DFT results

Formula, System, Functional, Remark, ⁹¹Zr Fermi contact term A_iso [MHz]
m-ZrO2, "H_i, charge 0, spin 1/2, about C1 symmetry, nucleus: Zr with 7 O at 2.08 to 2.26 Å, 3.24 Å from the atom with the most spin", DD-PBE0 on HSE06 geometries, "hardly checked against measurements for such a metal; this charge is never the stable one; much of the isotropic part may be the PAW potential's error; the isotropic part is numerically unsure by about 3 MHz; the orbital term is left out, and may be large; the isotropic part lacks core polarization", 30.1